DFT results

[HSE06@PBE] strontiofluorite (strontium fluoride): calculated energy gap = 9.1 eV
[revPBE] Hf₂ZrCN₂ in #164, neutral antisite C on the N sublattice (C_N), cell size N_atoms = 24: DOS near EF (about ±0.4 eV) = 0.257 states/eV per atom
[BLYP] W₃Ag in #221: DOS near EF (about ±0.2 eV) = 0.551 states/eV per atom, average Fermi velocity = 6.598 10⁵ m/s
[r2SCAN] ordered AlP₀.₇₅Sb₀.₂₅(112̄0) in #160, 6.0 Å thick layer: ionisation energy = 5.3 eV
[PBE] Nb6AsP5 in C2, neutral P vacancy (site 2 of 3), 36-atom cell, from the pure elements (remark: doubtful): defect formation enthalpy ΔHf = 4.1 eV
[r2SCAN] ordered Ta₀.₅Nb₀.₅Cr₂ in #186: atomic volume = 14 Å³ per atom
[PBEsol] CoZnTe2 in P-3m1 (remark: without LO-TO splitting): highest optical phonon frequency at Γ = 203 cm⁻¹
[r2SCAN] xenotime-type lutetium phosphate(110), 4.8 Å thick layer: CBM depth below vacuum = 2.9 eV
[PBE] AgAlTe₂ (silver aluminum telluride) in #156, (112̄0) surface, 6.6 Å thick layer: CBM depth below vacuum = 4.6 eV
[r²SCAN+D3(BJ)-ATM] TiSnS₂Se₂ in #6, 2D slab, 1-layer-thick film: density of states at the Fermi energy = 0.215 states/eV per atom
[HSE06] WMoSe4 in C2/m, Bi substituting for Mo, 1 in 4 (remark: doubtful: the step to a band edge, which was taken from another method's bands, may not hold here): calculated energy of the lowest unoccupied state relative to the highest occupied state = 0.000 eV
[r²SCAN+D3(BJ)] ordered Mg₀.₇₅Zn₀.₂₅O in #221, substitutional Ga impurity at the Mg site (Ga_Mg), 1 out of 12 (remark: doubtful: it includes the strain energy of another functional's geometry): ΔE_sub = 5.0 eV
[PBEsol] ordered Mg₀.₅Zn₀.₅O in #115: unit-cell edge length a = 3.250 Å, lattice parameter c = 4.487 Å, theoretical density = 4.264 g/cm³, average nearest-neighbor distance = 1.971 Å, average nearest-neighbor distance around Mg (CN = 4) = 1.967 Å
[PBEsol] Fe₄Co in #87: unit-cell edge length a = 6.270 Å, lattice parameter c = 2.797 Å, theoretical density = 8.527 g/cm³, average nearest-neighbor distance = 2.421 Å, shortest interatomic distance = 2.421 Å
[PBEsol] polar orthorhombic zirconia, neutral missing Zr atom (v_Zr), cell size N_atoms = 24 (remark: doubtful): total spin magnetic moment of the cell = 4 Bohr magnetons, largest local spin magnetic moment μ_spin = 0.813 Bohr magnetons
[PBEsol] MnPS3, sheet: ionisation energy = 5.2 eV